Simulation summary

Compound	Space group	System	Theory	Remark	Result
trigonal ordered Mg0.5Zn0.5S0.875Se0.125	P3m1	neutral vacancy on the zinc sublattice (site 3 of 4), calculated in a cell of 48 atoms	r²SCAN+D3(BJ)-ATM	-	total magnetization of the cell 1.981 μB; maximum local spin moment 0.332 μB
triclinic Ga4Al4NP7	P1	lead atom occupying a gallium lattice site (site 3 of 4), 1/8 substitution	PBEsol	doubtful: it relaxed to a cell whose proportions differ from the given one's by over 8%	total magnetization of the cell 0.556 μB; maximum local spin moment 0.104 μB
rhombohedral KInO2	R-3m	neutral vacancy on the potassium sublattice, calculated in a cell of 28 atoms	MS0	-	total magnetization of the cell 1 μB; maximum local spin moment 0.094 μB
monoclinic Na2ScCrSe4	P2/m	neutral vacancy on the sodium sublattice (site 1 of 2), calculated in a cell of 32 atoms	SOGGA11	doubtful: the moment doesn't fit the electron count, so bands are partly filled on this k-mesh	total magnetization of the cell 11.29 μB; maximum local spin moment 2.882 μB
LaTaO4	Cmc21	Rh substituting for Ta, 25% Rh	PBEsol+SOC	-	total magnetization of the cell 1.975 μB; maximum local spin moment 0.960 μB; maximum magnitude of the site-projected orbital moment 0.049 μB
cubic LiBa4Ta3O12	Im-3m	neutral lithium-on-tantalum antisite, calculated in a cell of 40 atoms	r2SCAN	-	total magnetization of the cell 4 μB; maximum local spin moment 0.841 μB
MoTe2	-	aluminum atom occupying a molybdenum lattice site in a sheet, 25% Al substitution	optB86b-vdW	-	total magnetization of the cell 1.042 μB; maximum local spin moment 0.253 μB
rhombohedral Ba3NiO4	R-3c	lanthanum atom occupying a barium lattice site, 1/12 substitution	WC	-	total magnetization of the cell 7 μB; maximum local spin moment 1.242 μB
TiSn2Pt2Se10	P3m1	Nb substituting for Pt (site 1 of 2), 1 in 6	HSE06	doubtful	total magnetization of the cell 1 μB
tetragonal Rb3NiO2	P4_2/mnm	cobalt atom occupying a nickel lattice site, 1/4 substitution	r²SCAN+rVV10	-	total magnetization of the cell 5 μB; maximum local spin moment 1.744 μB
rhombohedral SrPuO4	R-3m	tantalum atom occupying a plutonium lattice site, 1/4 substitution	PBEsol	-	total magnetization of the cell 5 μB; maximum local spin moment 2.255 μB
rhombohedral Ga2Al5As4Sb3	R3m	neutral vacancy on the aluminum sublattice (site 4 of 5), calculated in a cell of 42 atoms	r2SCAN	doubtful: the moment doesn't fit the electron count, so bands are partly filled on this k-mesh	total magnetization of the cell 2.108 μB; maximum local spin moment 0.264 μB
orthorhombic BaPbTi2O6	Amm2	indium atom occupying a lead lattice site, 1/4 substitution	TASK	-	total magnetization of the cell 1 μB; maximum local spin moment 0.447 μB
orthorhombic ZnCrAlS4	Imma	silicon atom occupying an aluminum lattice site, 1/4 substitution	r²SCAN+rVV10	doubtful: the moment doesn't fit the electron count, so bands are partly filled on this k-mesh	total magnetization of the cell 11.11 μB; maximum local spin moment 2.760 μB
orthorhombic CuSiO3	Pmma	arsenic atom occupying an oxygen lattice site (2-fold site), 1/24 substitution	TM	not the ground state	total magnetization of the cell 9 μB; maximum local spin moment 0.756 μB
trigonal KAgRuCl6	P312	selenium atom occupying a chlorine lattice site, 16.7% Se substitution	PBEsol	-	total magnetization of the cell 1 μB; maximum local spin moment 0.492 μB
monoclinic Na2MnGeO4	Pc	neutral vacancy on the manganese sublattice, calculated in a cell of 32 atoms	PBEsol	-	total magnetization of the cell 13 μB; maximum local spin moment 3.906 μB
rhombohedral BiTlF6	R-3	lead atom occupying a bismuth lattice site, 1/4 substitution	PBEsol	doubtful: it relaxed to a cell whose proportions differ from the given one's by over 8%	total magnetization of the cell 0.990 μB; maximum local spin moment 0.286 μB
monoclinic Ba2LaTaO6	C2/m	rubidium atom occupying a barium lattice site, 12.5% Rb substitution	PBEsol	-	total magnetization of the cell 0.996 μB; maximum local spin moment 0.063 μB
tetragonal CuInTe2	I-42d	titanium atom occupying a copper lattice site, 1/8 substitution	r2SCAN	doubtful: the moment doesn't fit the electron count, so bands are partly filled on this k-mesh	total magnetization of the cell 2.19 μB; maximum local spin moment 1.487 μB
tetragonal KNaNbOF5	P4/nmm	neutral vacancy on the sodium sublattice, calculated in a cell of 36 atoms	BLYP	-	total magnetization of the cell 1 μB; maximum local spin moment 0.274 μB
cubic CsVCl6	F-43m	germanium atom occupying a vanadium lattice site, 1/4 substitution	SCAN	-	total magnetization of the cell 0.999 μB; maximum local spin moment 0.110 μB
In2Al2P3As	P3m1	neutral Al vacancy (next to 1 As and 3 P), 32-atom cell	LDA	doubtful: the moment doesn't fit the electron count, so bands are partly filled on this k-mesh	total magnetization of the cell 1.338 μB; maximum local spin moment 0.306 μB
monoclinic HfSe3	P2_1/m	vanadium atom occupying a hafnium lattice site, 1/8 substitution	HSE06+D3(BJ)	-	total magnetization of the cell 1.561 μB; maximum local spin moment 1.680 μB
wurtzite MgTe	P6_3mc	lithium atom occupying a magnesium lattice site, 25% Li substitution	PBEsol	doubtful	total magnetization of the cell 0.438 μB; maximum local spin moment 0.179 μB
MgSc2MnO6	R-3	Ca substituting for Mg, 1 in 4	PBEsol	-	total magnetization of the cell 12 μB; maximum local spin moment 2.518 μB
ZrSSe	Pm	Nb substituting for Zr (next to 4 S and 2 Se), 1 in 8	PBEsol	doubtful	total magnetization of the cell 0.997 μB; maximum local spin moment 0.688 μB
NaCl-type GaN	-	niobium atom occupying a gallium lattice site, 1/27 substitution	LDA (VWN)	doubtful: the moment doesn't fit the electron count, so bands are partly filled on this k-mesh	total magnetization of the cell 0.667 μB; maximum local spin moment 0.389 μB
trigonal Ga2AlPAs2	P3m1	neutral vacancy on the gallium sublattice (site 1 of 4), calculated in a cell of 48 atoms	PBEsol	doubtful	total magnetization of the cell 0.979 μB
tetragonal Cs2SbOF5	I4mm	neutral vacancy on the cesium sublattice, calculated in a cell of 36 atoms	r2SCAN	-	total magnetization of the cell 1 μB; maximum local spin moment 0.280 μB
Rb2AsH	Cmcm	Sr substituting for Rb, 1 in 16	r²SCAN+D3(BJ)	doubtful: the moment doesn't fit the electron count, so bands are partly filled on this k-mesh	total magnetization of the cell 0.750 μB; maximum local spin moment 0.013 μB
monoclinic ordered MgGa1.5Al0.5O4	C2/m	neutral vacancy on the magnesium sublattice, calculated in a cell of 28 atoms	optB88-vdW	-	total magnetization of the cell 2 μB; maximum local spin moment 0.327 μB